Q: What does scalar-relativistic Hartree-Fock give for the isolated neutral S–Pt diatomic system (lowest-energy electronic solution found, classical scattering integral over the repulsive part of the pair potential, energy as ECM) (remark: not checked against measurements)?
A: The transport cross section at 100 eV is 4.02 Å², the transport cross section at 300 eV is 2.58 Å², the transport cross section at 1000 eV is 1.39 Å² and the transport cross section at 3000 eV is 0.713 Å².

Q: What does HSE06 on r2SCAN geometries give for an O atom (bonded to 4 In; 3.36 Å from the defect) at an O vacancy holding one H (charge +1; as H on metal; the missing O was bonded to 3 In and 1 Ga; nearest metals In at 2.2 Å, In at 2.2 Å, In at 2.3 Å, Ga at 2.4 Å and In at 3.1 Å) in amorphous In-Ga-Zn oxide (In:Ga:Zn = 4:1:1) (remark: such values missed their lab check; a learned potential made the glass)?
A: The C_Q (e²qQ/h) of ¹⁷O is 3.55 MHz.

Task: estimate the DD-PBE0 on r2SCAN+rVV10 geometries result for perovskite-phase SrTiO3 with 1 magnesium substituted for titanium and 1 oxygen vacancy for every 8 formula units (most stable configuration found, fully relaxed cell, P1 symmetry) (remark: not checked against measurements; its symmetry isn't settled).
Answer: computed Eg 3.3 eV

Task: estimate the r2SCAN result for a Ga atom (bonded to 5 O; 3.62 Å from the defect) at interstitial H (charge -1; as H on metal; nearest metals Zn at 1.6 Å, Ga at 1.8 Å, Ga at 2.7 Å, Ga at 3.4 Å and Ga at 3.4 Å) in amorphous multicomponent oxide with In, Ga and Zn cations in a mole ratio of 1:4:1 (remark: not checked against measurements; a learned potential made the glass; usually not the lowest form at this charge; without the cell's charged background, about 0.2 eV higher per unit of positive charge; with the core hole its sign may differ).
Answer: initial-state ΔBE(Ga 1s) vs. the Ga mean in the defect-free film -0.40 eV and Ga 1s binding energy shift in the initial-state approximation, relative to the same atom without the defect -0.03 eV

Q: What does r2SCAN give for Ti at the Cu(111)/TiN(111) coincidence interface with N-terminated TiN (0.66 nm² of interface per solute atom, surface cell ratio 4:3, relative rotation 30°, residual TiN strain -2.4% / -2.4%) (remark: not checked against measurements; an idealized interface, with no sites tried inside the TiN; the two sides sheared, so it depends on the coverage)?
A: The minimum segregation energy over all sites, relative to a substitutional site in bulk Cu (negative if bound) is -2.63 eV.

Q: What does PBEsol (partly with r2SCAN force constants) + T-matrix and Boltzmann transport give for a Pd_C center in diamond (carbon) (defect charge +1, spin moment 1 μB, 1×10²⁰ defects per cm³, phonon-electron scattering not included) (remark: the same calculation in r2SCAN missed its lab check on dopants that give free carriers; leaves out scattering by the defect's spin or reorientation; rough, as its spin state depends on the k-points)?
A: The average defect scattering rate of 4 THz phonons from the force-constant difference alone is 11 ns⁻¹, the average defect scattering rate of 6 THz phonons from the force-constant difference alone is 270 ns⁻¹, the average defect scattering rate of 8 THz phonons from the force-constant difference alone is 440 ns⁻¹, the average defect scattering rate of 12 THz phonons from the force-constant difference alone is 130 ns⁻¹, the average defect scattering rate of 16 THz phonons from the force-constant difference alone is 140 ns⁻¹ and the average defect scattering rate of 24 THz phonons from the force-constant difference alone is 99 ns⁻¹.

Task: estimate the r2SCAN + T-matrix and Boltzmann transport result for a Sn_P center in zinc-blende indium monophosphide (charge state -1, free-carrier scattering neglected) (remark: this method missed its lab check on dopants that give free carriers; the defect's scattering is probably a little low).
Answer: lattice contribution to the thermal conductivity at 300 K with 1 × 10¹⁷ defects per cm³ 63.7 W m⁻¹ K⁻¹, κL at 300 K with 1 × 10¹⁸ defects/cm³ 59.8 W m⁻¹ K⁻¹, phonon contribution to the thermal conductivity at 300 K with 1 × 10¹⁹ defects per cm³ 44.6 W m⁻¹ K⁻¹, 300 K lattice thermal conductivity at a defect density of 1E20 cm-3 25.3 W m⁻¹ K⁻¹ and phononic thermal conductivity at 300 K with 1 × 10²¹ defects per cubic centimetre 12.3 W m⁻¹ K⁻¹

Task: estimate the harmonic transition-state theory on optB88-vdW//rev-vdW-DF2 result for cleavage of hydrogen from surface-bound CH2CH, with CH2C and H both staying adsorbed, on tetragonal MoSi2(112) terminated by silicon (remark: the same calculation in rev-vdW-DF2 missed its lab check on barriers; the surface itself rearranges).
Answer: log₁₀ of the forward rate constant kf (s⁻¹) at 200 °C 1.1, log₁₀ of the forward rate constant kf (s⁻¹) at 300 °C 3.0, log₁₀ of the forward rate constant kf (s⁻¹) at 400 °C 4.3 and log10 of the reverse rate constant in s⁻¹ at 300 °C, per site at unit coverages 2.0

Task: estimate the HSE06 (partly with r2SCAN force constants) + T-matrix and Boltzmann transport result for a C_Al center in wurtzite aluminium nitride (q = -1, C relaxed off-site, no electron–phonon scattering, defect density 1e20 cm⁻³, T = 300 K, relaxation time approximation) (remark: the same calculation in r2SCAN missed its lab check on dopants that give free carriers; the defect's scattering is probably a little low).
Answer: phonon frequency at 50% cumulative lattice thermal conductivity 3.3 THz and mean free path below which phonons carry 50% of the heat 560 nm

Q: What does ωB97M-V//ωB97X-D3(BJ) give for the gas-phase dissociation InMe2(OiPr)⁻ → InMe(OiPr) + CH3⁻ (remark: not checked against measurements)?
A: The 0 K dissociation energy is 3.15 eV.

Task: estimate the RPBE result for an O vacancy near the interface of amorphous HfO2 on amorphous InGaZn4O7 (2.9 Å into the amorphous InGaZn4O7 from interface 2, total charge 0, reaction: the O vacancy + H2 → 2 H on its cations) (remark: one path at one site in one model; not checked against measurements).
Answer: ΔETS vs. neutral site + H2(g) 1.62 eV and relative energy of the final state (zero: separated neutral site and H2 gas molecule) 0.45 eV

Task: estimate the r2SCAN on r2SCAN+rVV10 geometries result for a C atom (bonded to O and 2 C) of intact adsorbed acetylacetone (enol) on clean monoclinic ZrO2(-111) slab (0.75 nm⁻² coverage) (remark: at best metastable, as a reacted form is lower).
Answer: Bader effective charge of carbon in the ground state 0.54 e, Bader charge of C with the core hole (hole charge included) -0.52 e and core-hole-induced increase in the adsorbate's Bader electron count (overestimates CT) 0.23

Q: What does r2SCAN+rVV10//rev-vdW-DF2 give for the reaction AlH(CH3)2Cl* + Ti(CH3)Cl2* → Al(CH3)2Cl* + TiH(CH3)Cl2* on Al-terminated Al3Ti(110) (remark: this method puts whole depositions too far uphill; may include the slab's own magnetism; an adsorbate has partly split)?
A: The reaction energy relative to isolated adsorbed species, without coadsorbate interactions is -0.02 eV.

Q: What does BEEF-vdW on rev-vdW-DF2 geometries give for an ordered monolayer of the thiol C6H6S (R-SH → RS* + ½ H2, R = phenyl) on bare Pt(111) surface (3.75 × 10¹⁴ molecules/cm², 1 per cell) (remark: not checked against measurements)?
A: The SAM formation energy per molecule vs the unfunctionalized surface and gas-phase precursor (negative if exothermic) is -1.22 eV and the WF of the uncoated surface is 5.93 eV.

Task: estimate the DD-r2SCAN result for Sc on Si's site in diamond cubic Si in Fd-3m (net spin 0 μB at charge +1 and 1 μB at charge 0, in a metastable form at charge 0) (remark: it has rearranged away from the named sites; such values missed their lab check).
Answer: ΔE_rel at q = +1, initial geometry q = 0 0.08 eV, Huang–Rhys factor in charge state +1, starting from the geometry of charge state 0 3.2, effective harmonic phonon energy of the q = +1 potential energy curve in the +1/0 configuration coordinate diagram 24 meV, ΔE_rel at q = 0, initial geometry q = +1 0.07 eV, Huang–Rhys factor in charge state 0, starting from the geometry of charge state +1 3.1 and effective harmonic phonon energy of the q = 0 potential energy curve in the +1/0 configuration coordinate diagram 23 meV

Task: estimate the r2SCAN+rVV10 result for a regular Si–O bond near the a-SiO2/a-InGaZnO4 interface (model 2) (2.1 Å into the amorphous SiO2 from interface 1, total charge 0, reaction: Si-O + HF → Si-F + H-O) (remark: one path at one site in one model; may include a change elsewhere in the stack; not checked against measurements).
Answer: initial-state energy relative to the isolated neutral site and gas-phase HF -0.29 eV, ΔETS vs. neutral site + HF(g) 1.66 eV and relative energy of the final state (zero: separated neutral site and HF gas molecule) 0.87 eV

Q: What does r2SCAN with HSE06 band edges give for a C_Ga center in 3C-gallium monophosphide (remark: such peaks were too low in GaN; this method missed its lab check on levels)?
A: The PL band maximum ħω_max for radiative capture of a CBM electron in charge state +1 is 0.92 eV.

Task: estimate the HSE06 + Boltzmann transport with a constant mean free path result for Ti3O in P312 (structure optimized with r2SCAN) (remark: the same calculation in r2SCAN missed its lab check).
Answer: Hall carrier density at 295 K from the absolute value of the average Hall coefficient 1.14 ×10²² cm⁻³ and μ_Hall/ℓ (T = 295 K, MFP ℓ in nm) 1.48 cm²/(V s)

Q: What does rev-vdW-DF2 give for the reaction SiF4* → SiF3* + F* on Mo(321) (remark: not checked against measurements)?
A: The reaction energy relative to isolated adsorbed species, without coadsorbate interactions is -1.81 eV.

Q: What does r2SCAN+rVV10 give for an unsupported (101) slab of rutile TiO2 (space group P42/mnm) containing 6 cation layers (both in-plane lattice parameters strained by +2%, bare faces) (remark: not checked against measurements)?
A: The mean bond length in cation plane 1 from each surface, averaged over both sides is 1.870 Å, the mean bond length in cation plane 2 from each surface, averaged over both sides is 1.950 Å and the mean bond length in cation plane 3 from each surface, averaged over both sides is 1.954 Å.

Q: What does transition-state theory on optB88-vdW//r2SCAN+rVV10 give for bis(cyclopentadienyl)ruthenium adsorbed on a full inhibitor layer of trimethoxy(propyl)silane (bound by Si(nPr)(OMe)3 + H* → SiC5H13O2* + CH4O; 2.8 per nm²) on a-SiO2 with an OH site density of 4.1 sites/nm² (1.45 nm² supercell) (remark: not checked against measurements; one patch of a glass that a learned potential made; the slab has a lower form; with estimated vibrations)?
A: The Arrhenius activation energy for molecular desorption (250 °C) is 0.58 eV, the decadic logarithm of the molecular desorption rate constant in s⁻¹ at 150 °C is 9.3, the decadic logarithm of the molecular desorption rate constant in s⁻¹ at 250 °C is 10.7 and the decadic logarithm of the molecular desorption rate constant in s⁻¹ at 350 °C is 11.6.

Q: What does HSE06 on r2SCAN+rVV10 geometries give for zinc blende Al0.67Sc0.33N with Ga on 33.3% of the cation sites (stress-free, one quasi-random Sc16Al16Ga16N48 cell) (remark: this method missed its lab check)?
A: The computed Eg (counting any defect levels) is 4.1 eV.

Q: What does RPBE//rev-vdW-DF2 give for IrAl3 in P6_3/mmc?
A: The enthalpy of formation is -0.7 eV atom⁻¹.

Q: What does optB88-vdW//r2SCAN+rVV10 give for the reaction [C4H9O3P]H* + MoCl5 → [C4H9O3P]MoCl4* + HCl at a full inhibitor layer of butylphosphonic acid (bound by BuPO3H2 + OH* → PC4H10O3* + H2O; 5.4 per nm²), less one molecule per cell, on a-Al2O3 with an OH site density of 7.2 sites/nm² (1.11 nm² supercell) (remark: not checked against measurements; a chelated product may be lower; one patch of a glass that a learned potential made; the reference layer relaxed to a lower form; the slab has a lower form)?
A: The reaction energy from the separated reactants to the separated products is -0.79 eV.